CH3-for-S substitution in a suspended 2H-WS2 monolayer was studied in dielectric-dependent range-separated hybrid r2SCAN, where its most positive stable charge state equals 1 e and its smallest stable q (signed) equals -1 e.
Within DD-RSH-CAM, a boron atom occupying a carbon lattice site in 3C-CSi (remark: a lower state may be missing; a further charge may be stable; this method missed its lab check) is found to have a highest stable charge state of 1 e and a lowest value of q among the stable charge states of -1 e.
A magnesium interstitial in ferroelectric orthorhombic O2Zr was studied in r2SCAN with HSE06 band edges (remark: the carriers may be the host's own; a lower state may be missing; a further charge may be stable), where its highest stable charge state equals 2 e and its lowest value of q among the stable charge states equals 0.00 e.
A fluorine atom occupying a sulfur lattice site in cubic CdS in F-43m, No. 216 was studied in HSE06 (remark: this method missed its lab check), where its highest stable charge state equals 1 e and its lowest value of q among the stable charge states equals 0.00 e.
A germanium atom occupying a boron lattice site in zinc-blende BN was studied in DD-RSH-CAM (remark: a further charge may be stable; this method missed its lab check), where its highest stable charge state equals 1 e and its lowest value of q among the stable charge states equals 0.00 e.